## Al2PAs (P-6m2)
PBEsol results
remark: without LO-TO splitting
highest optical phonon frequency at Γ: 386 cm⁻¹